Simulation summary

At the r²SCAN+rVV10 level, Sb2Se7Si in No. 1 shows a V/N of 28.7 Å3/atom.
At the r2SCAN level, Al3C2N in No. 10 shows a V/N of 11.1 Å3/atom.
According to r2SCAN, Ca2Gd2O5 in No. 55 has a V/N of 14.6 Å3/atom.
According to r2SCAN, Lu2O5Ru in No. 84 has a V/N of 12.5 Å3/atom.